Crystal, Space group, System, Method, Remark, Magnetic moment [Bohr magnetons per atom]
Gd3YO, Pm-3m, at 0.5 GPa, HSE12s, -, 5.0
MgFe2O3, C2/m, at 4.5 GPa, optB88-vdW, not the ground state, 0.0
MnPtF6, R-3, +1% uniaxial strain along [11-20], r²SCAN, -, 0.0
HfNbVN3, P312, -, HISS, -, 0.2
Fe2Zn2OS3, C222, -, PBEsol, -, 0.0
Ir2PtNi, I-4m2, on the lattice of Ir2CoNi, r²SCAN, -, 0.1
V3Co6ZnGa2, Immm, -, MVS, -, 0.4
LiFeF4, Cmmm, under uniaxial strain of +1.6% in the [100] direction, WC, -, 0.0